Computed values

Formula & Space group & System & Functional & Remark & Substitution energy [eV] \\
\hline
orthorhombic Sc5Si2Bi & No. 69 & substitutional zinc impurity at the silicon site (Zn_Si), sublattice concentration 1/8 & SevenNet-l3i5 (machine-learned potential) & doubtful: it relaxed to a cell whose proportions differ from the given one's by over 8% & 1.28 \\
wakefieldite (yttrium orthovanadate) & - & substitutional iridium impurity at the yttrium site (Ir_Y), sublattice concentration 1/6 & DFT (LDA) & doubtful: it includes the strain energy of another functional's geometry & 10.96 \\